First-principles data

| compound | space group | theory | elastic constant C33 [GPa] | elastic constant C44 [GPa] | νH | speed of sound (longitudinal, polycrystalline) [km s⁻¹] | transverse sound velocity vt of the polycrystalline aggregate [km s⁻¹] | Debye temperature from elastic wave velocities [K] |
|---|---|---|---|---|---|---|---|---|
| TaNbCu3Ru3 | P4mm | PBEsol | 264.3 | 121.0 | 0.331 | 5.355 | 2.692 | 375.2 |